Calculated properties

| Formula | Symmetry | System | Method | Remark | Result |
|---|---|---|---|---|---|
| Al2O3 on 4H-SiC(0001) | - | Al atom (bonded to 5 O at 1.82 to 2.01 Å; 1.7 Å from the defect's centre; 1.9 Å into the amorphous Al2O3 from the interface at the C face (000-1) of 4H-SiC) at an O vacancy (charge +2; 2.1 Å into the amorphous Al2O3 from the interface at the C face (000-1) of 4H-SiC) in a stack | HSE06 ΔSCF | atoms' shifts narrowly missed their lab check; one small model of the interface; includes a wider rearrangement of the stack; the frozen core made Al's shifts 12% off in test molecules | defect-induced shift in the Al 2p binding energy of the same atom 1.39 eV |
| wurtzite AlN | P63mc | Ca on Al's site next to a vacancy of N, charge +2, atom: Al with 4 N at 1.83 to 2.12 Å and 3 Al at 2.60 to 2.61 Å, 2.7 Å from the defect | r2SCAN ΔSCF | such values missed their lab check, which had only other elements | Al 2p core-level binding energy shift from the defect-free crystal 1.37 eV; initial-state contribution to the Al 2p core-level shift relative to the perfect crystal 1.39 eV; final-state contribution to the Al 2p core-level shift relative to the perfect crystal -0.02 eV |